Calculated properties

According to PBEsol, O at the Mo(110)/TiN(001) coincidence interface (interfacial solute density of one atom per 0.84 nm², 12:10 surface cells in coincidence at 26.2°, TiN side strained by -1.9% and -4.1%) (remark: not checked against measurements; an idealized interface, with no sites tried inside the TiN) has a solute trapping energy at the most stable trap site relative to an interstitial site in bulk Mo, negative if trapped of -2.67 eV.
At the RPBE//r2SCAN+rVV10 level, an inhibitor layer of butylphosphonic acid (bound by BuPO3H2 → PC4H10O3* + ½ H2) on bare Mo(110) (1.54 nm² cell) (remark: r2SCAN+rVV10 missed its lab check on layers' densities and losses) shows a saturation density of molecules, until sites are exhausted or further molecules bind over 2.0 eV more weakly than the first of 4.6 molecules per nm².